{"formula": "additional magnesium atom in the amorphous Na2Si2O5 matrix", "case": "charge 0, mean over cells' lowest sites", "xc": "HSE06 on r²SCAN geometries", "remark": "not checked against measurements; a learned potential made the glass", "solution energy relative to an isolated Mg atom [eV]": -1.44}
{"formula": "bare (100) face of MgO", "case": "F atom (bonded to B) of intact adsorbed BF3, coverage 0.71 per nm²", "xc": "HSE06 ΔSCF on r²SCAN+rVV10 geometries", "remark": "not checked against measurements", "F 1s core-level shift (CLS) from the line of F bound to B in gas-phase BF3 [eV]": -4.09}
{"formula": "h-BN", "sg": "P63/mmc, No. 194", "case": "Si_B-Si_B complex, at the measured lattice, charge 0, atom: N with 1 B at 1.43 Å and 2 Si at 1.64 to 1.75 Å, 1.6 Å from the defect", "xc": "r2SCAN", "net Bader charge on N in the ground state [e]": -2.29, "defect-induced change in the Bader charge on nitrogen [e]": -0.07}
{"formula": "adsorbate-free Pd(111)", "case": "C atom (in C2H5; bonded to 2 H and C, and to Pd of the surface; one of 2 alike) of reacted GaEt3 (split into C2H5Ga (on Pd) and 2 × C2H5 (on Pd)), coverage 0.95 per nm²", "xc": "r²SCAN+rVV10", "remark": "other products may be lower", "d_min(C–H) [angstrom]": 1.09, "longest C-H bond distance [angstrom]": 1.10, "bonded C–C distance [angstrom]": 1.51, "r(C_ads–Pd_surf) [angstrom]": 2.05, "z − z(top heavy atom of the adsorbate-free surface) [angstrom]": 2.2}
{"formula": "bare (10-10) face of GaN", "case": "O atom (bonded to C; O-C 1.14 Å; one of 2 alike) of intact adsorbed W(CO)6, coverage 1.01 per nm²", "xc": "r²SCAN+rVV10", "remark": "at best metastable, as a reacted form is lower", "z − z(top heavy atom of the adsorbate-free surface) [angstrom]": 3.9}
{"formula": "additional platinum atom in the amorphous Si2N2O matrix", "case": "charge +2, Fermi level at mid-gap, mean over cells' lowest sites", "xc": "PBEsol on r²SCAN geometries", "remark": "not checked against measurements; a learned potential made the glass; the guest binds to a flaw of the glass in some cells", "insertion energy relative to bulk Pt [eV]": 4.76, "solution energy relative to an isolated Pt atom [eV]": -1.65}
{"formula": "S substituting for Si at the (114)[1-10] symmetric tilt grain boundary in C11b WSi2", "case": "one solute atom per 0.82 nm²", "xc": "r2SCAN", "remark": "not checked against measurements", "segregation energy at the most stable site, relative to a substitutional site in bulk WSi2 (negative = favorable segregation) [eV]": -1.49}
{"formula": "cubic C", "sg": "Fd-3m, No. 227", "case": "Zr_C defect, net spin 0 μB at charge 0 and 1 μB at charge -1", "xc": "r2SCAN", "configuration coordinate displacement ΔQ for the 0/-1 transition [amu^½ Å]": 4.41, "largest shift in atomic position between the relaxed 0 and -1 charge states [angstrom]": 0.43}
{"formula": "polar orthorhombic Hf0.75Zr0.25O2 with Ge substituting for 6.25% of the cations", "case": "stress-free, one quasi-random Hf23Zr7Ge2O64 cell", "xc": "PBEsol", "remark": "not checked against measurements; uncertain, as one strain is very soft", "Hill bulk modulus, BH [GPa]": 192, "GH [GPa]": 96}
{"formula": "a free-standing (001) film of 6 cation layers cut from antipolar orthorhombic (Pbca) HfO2", "case": "indexed on a 10.0 × 5.2 × 5.0 Å cell, bare, doped with 2 La for Hf and 1 O vacancy per 52 Å² cell, dopants in the middle layers", "xc": "PBEsol on r²SCAN+rVV10 geometries", "remark": "not checked against measurements", "solution energy E_sol of La from hexagonal La2O3, with release of monoclinic HfO2 [eV per La]": 0.559, "absolute change in vacuum-level offset upon doping [eV]": 0.08}
{"formula": "complex of one oxygen vacancy and 2 fluorine atoms near the m-HfO2(001)/a-SiO2 interface", "case": "0.7 Å into the monoclinic HfO2 from interface 1", "xc": "r2SCAN", "remark": "one site in one model; not checked against measurements", "E_bind(2 F) referenced to free atoms, positive for binding, q = +1 for both initial and final states [eV]": 9.31, "E_bind(2 F) referenced to free atoms, positive for binding, q = 0 for both initial and final states [eV]": 12.59, "binding energy (positive if bound) relative to 2 free F atoms (Fermi level at mid-gap of monoclinic HfO2) [eV]": 10.24, "binding energy (positive if bound) relative to 2 free F atoms (Fermi level at the CBM of monoclinic HfO2) [eV]": 12.59}
{"formula": "(0001) surface of β-Si3N4 with NH2 and NH coverages of 6.0 and 6.0 nm⁻²", "case": "N atom (in Cl3H3N2W; bonded to H, N and W) of the adsorbed product of the step N-WCl4* + N2H4 → N-WCl3(NHNH2)* + HCl (earlier: WCl5 binds at N-H and loses Cl as HCl), coverage 0.67 per nm²", "xc": "HSE06 ΔSCF on r²SCAN+rVV10 geometries", "remark": "not checked against measurements; the product may have lower forms", "ΔEB(N 1s) relative to N coordinated by 2 H and one N in N2H4 gas [eV]": -3.66}
{"formula": "Y at the Mo(110)/α-Al2O3(0001) coincidence interface with Al-terminated α-Al2O3", "case": "most stable interstitial site, one solute atom per 0.77 nm², matched at 11:4 surface cells, rotated by 7.1°, Al2O3 strained by 2.4% and -3.9%", "xc": "r2SCAN", "remark": "not checked against measurements; an idealized interface, with no sites tried inside the Al2O3; the cell's two interfaces act on each other across the thin layer", "ΔE_seg (bulk Mo substitutional reference, negative = exothermic segregation) [eV]": -2.30}
{"formula": "NbB2", "sg": "P6/mmm", "case": "Rh migration by the vacancy mechanism, on Nb's site, paired with a vacancy of Nb", "xc": "r2SCAN", "remark": "not checked against measurements; the ideal crystal is unstable in this method; activation energies built on it missed their lab check", "migration barrier within the (001) plane [eV]": 4.55, "upper limit on the migration energy for diffusion in all three dimensions [eV]": 7.76, "maximum saddle-point energy of the dopant-moving jumps, with the lowest dopant–vacancy pair as zero [eV]": 1.44}
{"formula": "wurtzite AlN", "case": "Ca_Al-Zn_Al complex, charge 0, spin 1, about C1 symmetry, nucleus: Al with 4 N at 1.86 to 1.88 Å, 5.32 Å from the atom with the most spin", "xc": "PBEsol on HSE06 geometries", "remark": "the isotropic part lacks core polarization", "isotropic component of the aluminum-27 hyperfine interaction [MHz]": -9.92, "b(²⁷Al) = (A∥ − A_iso)/2 [MHz]": 0.37}
{"formula": "aqueous-phase oxidation of SiH3-H at the Si-H bond by the ClO⁻ anion", "case": "3 further explicit waters, etchant at 1 mol/L, multistep oxidation", "xc": "PBE0-D3(BJ)/SMD//B3LYP-D4", "remark": "this method missed its lab check; no saddle was found, so a constrained structure stands in for it", "Gibbs free energy of the first transition state (Si-O bond formation) relative to the separated reactants at 25 °C [kJ/mol]": 58.6}
{"formula": "oxygen vacancy in 3:1:2 amorphous In-Si-Zn oxide (In:Si:Zn cation ratio)", "case": "23 sampled sites that can trap electrons, Fermi level at the conduction band minimum", "xc": "r2SCAN", "remark": "a learned potential made the glass; not checked against measurements", "proportion of sites with equilibrium charge state +2 [%]": 83, "proportion of sites with equilibrium charge state 0 [%]": 17}
{"formula": "glassy Na2Si2O5", "case": "one N2 molecule, at one cell's lowest site, centred 2.31 Å from the nearest atom of the undisturbed glass, closest contact N to Na 2.61 Å, at rest", "xc": "r²SCAN+rVV10", "remark": "a learned potential made the glass; bonds of the glass change", "total Bader charge of the molecule [e]": -0.05, "length of the intramolecular bond (r_intra) [angstrom]": 1.113, "maximum atomic displacement of the glass [angstrom]": 0.56, "glass deformation energy E_def [eV]": 0.10}
{"formula": "cubic Y2O3", "sg": "Ia-3, No. 206", "case": "Hf_Y-V_Y complex, in the lowest form on its migration path", "xc": "r2SCAN", "remark": "a rival form or path lies close; not checked against measurements", "relaxation volume in charge state -2 with the Fermi level at the valence band maximum [Å³]": 2.0, "relaxation volume for q = -2, EF at the CBM [Å³]": -6.7}
{"formula": "adsorbate-free Mo(110)", "case": "band of the symmetric Mo-C stretch of CH3 bonded to three Mo (one mode per cell) at the reacting site after the step InMe3 → InMe2* + Me*, 1.1 nm² cell", "xc": "r²SCAN+rVV10", "remark": "the product may have lower forms", "average length of the stretching bonds [angstrom]": 2.335, "interatomic force constant along the bond axis, from the Cartesian Hessian [eV/Å²]": 3.8}
{"formula": "initially unpassivated 4H-SiC(11-20) with 18.6 nm⁻² adsorbed H", "case": "1.07 nm² cell", "xc": "HSE06//r²SCAN+rVV10", "remark": "a rebuilt layer, which a real surface needn't reach; r2SCAN+rVV10 missed its lab check on level shifts", "vacuum-referenced VBM of the slab's upper half [eV]": -5.97, "lowest unoccupied state in the upper half of the slab, referenced to the vacuum level [eV]": -1.98}
{"formula": "amorphous indium gallium zinc oxide with an atomic ratio of In:Ga:Zn = 10:1:1", "case": "O atom (bonded to 2 In and 2 Zn; 2.26 Å from the defect) at an O vacancy (charge +2; the missing O was bonded to 3 In and 1 Zn; nearest metals In at 2.0 Å, Zn at 2.2 Å, In at 2.2 Å, In at 2.9 Å and Zn at 3.1 Å)", "xc": "r2SCAN", "remark": "such values missed their lab check; a learned potential made the glass; includes a lasting rearrangement of the glass", "¹⁷O QCC (C_Q) [MHz]": 1.45, "quadrupole asymmetry parameter η": 0.63}
{"formula": "La-doped InGaZnO4 (R3m, 11.1% of Zn sites substituted, 1.4×10²¹ cm⁻³)", "case": "crystal with Ga and Zn in separate layers, periodic array of neutral dopants, at the undoped r2SCAN lattice, no spin-orbit coupling", "xc": "TASK on r²SCAN geometries", "remark": "not checked against measurements", "rms electron–impurity matrix element times supercell volume at momentum transfer 0.73 Å⁻¹, 1.51 eV from the band edge [eV Å³]": 17}
{"formula": "A-type La2O3", "case": "F_O-V_La complex, charge -3, spin 1/2, on the O site with 4 La at a mean 2.39 Å, about Cs symmetry, nucleus: La with 7 O at 2.32 to 2.72 Å, 6.75 Å from the atom with the most spin", "xc": "PBEsol on HSE06 geometries", "remark": "hardly checked against measurements for such a metal; the orbital term is left out, and may be large; the isotropic part lacks core polarization", "isotropic part of the ¹³⁹La hyperfine tensor [MHz]": 18.0, "anisotropic HF constant b of ¹³⁹La (defined by A∥ = a + 2b) [MHz]": -0.34}